Simulation summary

Compound	System	Theory	Remark	Result
atomic B on the ferromagnetic Co(0001) surface	most favorable site, 2.1 B atoms nm⁻²	RPBE on rescaled rev-vdW-DF2 geometries	the same calculation in rev-vdW-DF2 missed its lab check on pure metals	adsorption energy (B taken from gaseous BH3 minus 3/2 H2, negative if exothermic) -0.10 eV
one He atom on free-standing monolayer h-BN with a four-atom hole (one N and its three neighbours) whose 6 rim atoms are replaced by O	-	rev-vdW-DF2 on r²SCAN+rVV10 geometries	r2SCAN+rVV10 missed its lab check on the few such cases measured	adsorption energy (in its physisorption well, negative if bound) -0.026 eV
AlMe2Cl adsorbed on a free monolayer of WSe2	coverage 0.66 per nm², intact	rev-vdW-DF2//r²SCAN+rVV10	not checked against measurements	adsorption energy (against half a free [AlMe2Cl]2 molecule) 0.12 eV
AlMe3/Ge(111):H with one H on every top Ge atom	intact molecule, surface coverage 0.80 nm^-2	r²SCAN+rVV10	not checked against measurements	adsorption energy (against half a free Al2Me6 molecule) 0.11 eV
adsorbed AlCl₃ on alpha-cristobalite SiO₂(101), 4.9 single SiOH/nm²	intact molecule, surface coverage 0.61 nm^-2	HSE06-D3//r²SCAN+rVV10	the same calculation in r2SCAN+rVV10 missed its lab check	adsorption energy (against half a free Al2Cl6 molecule) -1.05 eV
AlMe2Cl adsorbed on GaN(0001), with OH on three in four of the top Ga atoms and H2O on the rest	coverage 0.95 per nm², intact	RPBE-D3//r²SCAN+rVV10	not checked against measurements; the slab has an unscreened polarization field; the surface is metastable, as it has a lower form	adsorption energy (against half a free [AlMe2Cl]2 molecule) -0.76 eV
BH3 adsorbed on hydroxylated anatase TiO2(001), with 4.7 terminal OH per nm²	coverage 0.78 per nm², intact	HSE06-D3//r²SCAN+rVV10	not checked against measurements; the real surface's reconstruction is left out; at best metastable, as a reacted form is lower in r2SCAN+rVV10	adsorption energy (against half a free B2H6 molecule) -0.25 eV
AlMe2Cl adsorbed on a free monolayer of MoSe2	intact molecule, surface coverage 0.66 nm^-2	HSE06-D3//r²SCAN+rVV10	not checked against measurements	adsorption energy (against half a free [AlMe2Cl]2 molecule) -0.17 eV
AlMe3 adsorbed on β-Si3N4(0001) with 6.0 NH2 and 6.0 NH per nm²	intact molecule, surface coverage 0.67 nm^-2	ωB97M-V//r²SCAN+rVV10	not checked against measurements	adsorption energy (against half a free Al2Me6 molecule) -0.97 eV
single Cl₂ molecule on a suspended graphene membrane with a nanopore left by one missing six-membered ring and 6 nitrogen atoms replacing the rim carbons	-	RPBE-D3(0) on r²SCAN+rVV10 geometries	r2SCAN+rVV10 missed its lab check on the few such cases measured	adsorption energy (in its physisorption well, negative if bound) -0.310 eV; energy relative to the free gas (in its well within the opening) 0.526 eV
BH₃ on clean monoclinic HfO₂(-111)	intact molecule, surface coverage 0.76 nm^-2	RPBE-D3//r²SCAN+rVV10	not checked against measurements	adsorption energy (against half a free B2H6 molecule) -0.99 eV
BH₃ adsorbed on the clean Mo(110) surface	intact molecule, surface coverage 0.89 nm^-2	r²SCAN+rVV10	this method missed its lab check	adsorption energy (against half a free B2H6 molecule) -2.10 eV
AlMe2Cl adsorbed on hydroxylated β-Ga2O3(010), with 5.8 terminal OH and 5.8 bridging OH per nm²	intact molecule, surface coverage 0.73 nm^-2	RPBE-D3//r²SCAN+rVV10	not checked against measurements	adsorption energy (against half a free [AlMe2Cl]2 molecule) -1.12 eV
N_ad on the (110) face of Ta	most favorable site, 1.6 N atoms nm⁻²	r²SCAN+rVV10 on rescaled rev-vdW-DF2 geometries	the same calculation in rev-vdW-DF2 missed its lab check on pure metals	adsorption energy (N taken from gaseous NH3 minus 3/2 H2, negative if exothermic) -2.33 eV
Me2AlCl adsorbed on the Si(100)-(2×1) surface with each dimer atom capped by one F	intact molecule, surface coverage 0.85 nm^-2	rev-vdW-DF2//r²SCAN+rVV10	not checked against measurements; at best metastable, as a reacted form is lower in r2SCAN+rVV10	adsorption energy (against half a free [AlMe2Cl]2 molecule) -0.13 eV
H_ad on the (110) face of Rh	most favorable site, 1.6 H atoms nm⁻²	RPBE on rescaled rev-vdW-DF2 geometries	the same calculation in rev-vdW-DF2 missed its lab check on pure metals	adsorption energy (H taken from gaseous ½ H2, negative if exothermic) -0.27 eV
clean In₀.₅Ga₀.₅As(110) with adsorbed AlCl₃	intact molecule, surface coverage 0.69 nm^-2	r²SCAN+rVV10	this method missed its lab check; the alloy is an ordered stand-in	adsorption energy (against half a free Al2Cl6 molecule) -1.47 eV
AlMe2Cl adsorbed on amorphous Ta2O5 with 4.7 OH per nm²	coverage 0.79 per nm², intact	HSE06-D3//r²SCAN+rVV10	not checked against measurements; one small patch, and a learned potential made the glass; the surface is metastable, as it has a lower form	adsorption energy (against half a free [AlMe2Cl]2 molecule) -1.60 eV
AlMe2Cl adsorbed on hydroxylated α-Al2O3(1-102), with 4.1 terminal OH and 4.1 bridging OH per nm²	intact molecule, surface coverage 0.82 nm^-2	HSE06-D3//r²SCAN+rVV10	not checked against measurements	adsorption energy (against half a free [AlMe2Cl]2 molecule) -1.82 eV
DMAC (AlMe2Cl) on bare W(110)	intact molecule, surface coverage 0.88 nm^-2	r²SCAN+rVV10	this method missed its lab check; at best metastable, as a reacted form is lower in r2SCAN+rVV10	adsorption energy (against half a free [AlMe2Cl]2 molecule) -1.65 eV
clean Si(001)-2×1 terminated by a monolayer of As	reaction P2(g) → P2* (adsorption of a growth species), cell cross-section 2.36 nm² parallel to the surface	rev-vdW-DF2//r²SCAN+rVV10	not checked against measurements	adsorption energy (negative if bound) -0.44 eV
clean (001) surface of GaAs in the β2(2×4) structure	reaction As2(g) → As2* (adsorption of a growth species), cell cross-section 2.55 nm² parallel to the surface	rev-vdW-DF2//r²SCAN+rVV10	not checked against measurements	adsorption energy (negative if bound) -1.21 eV
C_ad on the (0001) face of Ru	most favorable site, 1.7 C atoms nm⁻²	BEEF-vdW on rescaled rev-vdW-DF2 geometries	the same calculation in rev-vdW-DF2 missed its lab check on pure metals	adsorption energy (C taken from gaseous CH4 minus 2 H2, negative if exothermic) 1.25 eV
AlMe3 adsorbed on hydroxylated wurtzite ZnO(10-10), with 3.0 terminal OH, 3.0 bridging OH and 3.0 H2O per nm²	intact molecule, surface coverage 0.75 nm^-2	RPBE-D3//r²SCAN+rVV10	not checked against measurements; a bond of the surface opens	adsorption energy (against half a free Al2Me6 molecule) -1.06 eV
AlMe2Cl adsorbed on 4H-SiC(0001), with one OH on each top Si atom	intact molecule, surface coverage 1.02 nm^-2	HSE06-D3//r²SCAN+rVV10	not checked against measurements; an idealized termination	adsorption energy (against half a free [AlMe2Cl]2 molecule) -0.35 eV
atomic P on the Si-terminated MnP-type RhSi(011) surface	axes b < a < c, 1.3 P atoms/nm², most stable site	RPBE on rescaled rev-vdW-DF2 geometries	the same calculation in rev-vdW-DF2 missed its lab check on pure metals	adsorption energy (P taken from gaseous PH3 minus 3/2 H2, negative if exothermic) -0.57 eV
atomic P on the Al-terminated θ-CuAl2(001) surface	most favorable site, 1.4 P atoms nm⁻²	r²SCAN+rVV10 on rescaled rev-vdW-DF2 geometries	the same calculation in rev-vdW-DF2 missed its lab check on pure metals	adsorption energy (P taken from gaseous PH3 minus 3/2 H2, negative if exothermic) -1.50 eV
one N2 molecule on free-standing monolayer 1H-MoS2 with one Mo vacancy	-	HSE06-D3(BJ) on r²SCAN+rVV10 geometries	r2SCAN+rVV10 missed its lab check on the few such cases measured	adsorption energy (in its physisorption well, negative if bound) -0.142 eV
AlMe3 adsorbed on amorphous Si2N2O with 1.7 NH2, 3.4 OH and 3.4 NH per nm²	intact molecule, surface coverage 0.85 nm^-2	RPBE-D3//r²SCAN+rVV10	not checked against measurements; one small patch, and a learned potential made the glass; the surface is metastable, as it has a lower form	adsorption energy (against half a free Al2Me6 molecule) -0.77 eV
Me3Al on the unpassivated RuAl(110) surface	intact molecule, surface coverage 1.00 nm^-2	vdW-DF2	the same calculation in r2SCAN+rVV10 missed its lab check	adsorption energy (against half a free Al2Me6 molecule) -0.60 eV
clean AlN(10-10) with adsorbed AlCl₃	intact molecule, surface coverage 1.08 nm^-2	ωB97M-V//r²SCAN+rVV10	not checked against measurements; at best metastable, as a reacted form is lower in r2SCAN+rVV10	adsorption energy (against half a free Al2Cl6 molecule) -3.72 eV
AlCl₃ on unpassivated NiSi(010) in Pnma notation (short axis = b)	intact molecule, surface coverage 0.89 nm^-2	rev-vdW-DF2	not checked against measurements; may include a relaxation of the slab itself; the thin slab distorts; the surface is metastable, as it has a lower form	adsorption energy (against half a free Al2Cl6 molecule) -1.33 eV